Calculated properties

Task: estimate the DFT (r2SCAN) result for vacancy-mediated In diffusion in hexagonal NbN in P-6m2, no. 187 (at a Nb lattice site with a paired Nb vacancy, rich limits bounded by the pure elements or by spontaneously forming vacancies, no competing compounds included) (remark: this method missed its lab check; diffusion in real samples may be far faster).
Answer: diffusion activation energy at the equilibrium vacancy concentration under Nb-rich conditions 6.25 eV and diffusion activation energy at the equilibrium vacancy concentration under N-rich conditions 3.59 eV

Task: estimate the DFT (r2SCAN) result for vacancy-mediated Li diffusion in cubic RhAl in Pm-3m, no. 221 (at a Rh lattice site with a paired Rh vacancy, rich limits bounded by the pure elements or by spontaneously forming vacancies, no competing compounds included) (remark: this method missed its lab check; an upper bound; diffusion in real samples may be far faster).
Answer: diffusion activation energy at the equilibrium vacancy concentration under Rh-rich conditions 5.29 eV and diffusion activation energy at the equilibrium vacancy concentration under Al-rich conditions 3.51 eV

Q: What does RPBE on r2SCAN geometries give for Cr migration by the vacancy mechanism in Mo2C in Pbcn (on Mo's site, paired with a vacancy of Mo, axes a < c < b, rich limits set by the pure elements or spontaneous vacancies, ignoring other compounds) (remark: the same calculation in r2SCAN missed its lab check; diffusion in real samples may be far faster)?
A: The diffusion activation energy at the equilibrium vacancy concentration under Mo-rich conditions is 4.92 eV and the diffusion activation energy at the equilibrium vacancy concentration under C-rich conditions is 4.65 eV.

Task: estimate the optB86b-vdW on r2SCAN geometries result for vacancy-mediated Re diffusion in cubic Al3Sc in Pm-3m, no. 221 (at an Al lattice site with a paired Al vacancy, rich limits bounded by the pure elements or by spontaneously forming vacancies, no competing compounds included) (remark: the same calculation in r2SCAN missed its lab check; diffusion in real samples may be far faster).
Answer: diffusion activation energy at the equilibrium vacancy concentration under Al-rich conditions 3.70 eV and diffusion activation energy at the equilibrium vacancy concentration under Sc-rich conditions 3.06 eV